Calculated properties

Formula & System & Functional & Remark & log₁₀ of the uptake selectivity ratio, TiN(100) over SiO$_2$, at 150 °C \\
\hline
clean TiN(100) vs. a-SiO$_2$ with 4.1 OH/nm² & initial uptake of tricarbonyl(trimethylenemethane)ruthenium after the inhibitor aniline (100 Pa; a full layer wherever it stays), precursor at 10 Pa & transition-state theory on r²SCAN+rVV10 (no better than guessing on published processes) & this method missed its lab check on sticking probabilities; first steps on ideal surfaces, not a film's selectivity; one patch of a glass that a learned potential made; the reference surface relaxed to a lower form; the slab has a lower form; this approach missed its lab check on selectivity; uptake on TiN(100) is rough & -48.8 \\